interstitial hydrogen near the SiO2-on-Si0.5Ge0.5(001) interface, Si0.5Ge0.5 strained to Si (depth 4.0 Å in Si0.5Ge0.5 (interface 2), 2-fold Si coordination for q = +1, 1-fold for q = -1) was studied in r²SCAN (remark: one site in one model; one charge is only metastable; the same calculation in HSE06 missed its lab check), where its transition level above valence band of Si0.5Ge0.5 (0/-1) equals -0.02 eV.